| compound | space group | system | method | result |
|---|---|---|---|---|
| CoAuAgSn₂ | P3m1 | in the ferromagnetic phase | DFT (LDA) | calculated VBM–CBM gap 0.00 eV |
| PbCdS2 | I-42d | - | SCAN | calculated min. direct gap 2.011 eV |
| Co₂Fe₂PtNi₃ | I4mm | - | DFT-PBEsol | v_t (polycrystal) 3.169 km/s; Debye temperature from elastic wave velocities 469.3 K |
| chalcopyrite CuAlSe2 | I-42d | -1.5% biaxial strain in the (100) plane | DFT-PBEsol | orientationally averaged effective hole mass (harmonic average) 0.321 mₑ; strain energy 2.649 meV atom⁻¹; half-trace of the in-plane stress tensor (compression negative) -1.304 GPa |